Computed values

amorphous InGaO_x (In/Ga = 1/1), O atom (bonded to 1 In and 2 Ga; 3.18 Å from the defect) at an O vacancy (charge 0; the missing O was bonded to 3 Ga; nearest metals Ga at 1.5 Å, Ga at 1.6 Å, Ga at 2.4 Å, In at 3.4 Å and Ga at 3.4 Å)
functional: r²SCAN
remark: such values missed their lab check; a learned potential made the glass
¹⁷O C_Q: 4.07 MHz
η (EFG): 0.20

4H-SiC, interstitial H atom adjacent to the C vacancy, hexagonal C site, spin moment 0 μB in charge state +3 and 1 μB in charge state +2, metastable in charge state +3
functional: DD-r²SCAN
remark: one charge is never the lowest (negative U)
ΔQ (+3/+2): 1.43 amu^½ Å
maximum displacement of any atom between the q = +3 and q = +2 geometries: 0.74 angstrom